First-principles data

amorphous MoO3 with 4.1 OH per nm² (a model of molybdenum's native oxide), carrying the product of O-H* + Ru(acac)2(CO)2 → O-Ru(acac)(CO)2* + Hacac, reaction Ru(acac)(CO)2* + H2 → RuH(CO)2* + Hacac, at a gas pressure of 10 Pa, in a 1.46 nm² simulation cell | transition-state theory on HSE06-D3(BJ)//r2SCAN+rVV10 (remark: not checked against measurements; a lower path may exist; one patch of a glass that a learned potential made; the precursor's own reaction is doubtful) | Arrhenius activation energy at 250 °C, relative to the adsorbed state: 1.86 eV | log10 of the rate constant from the adsorbed state in s⁻¹ at 250 °C: -6.1 | log10(k_−1/s⁻¹) for the reverse step at 250 °C: -6.2 | log10 of the probability of reaction per gas-surface collision at 250 °C: -19.0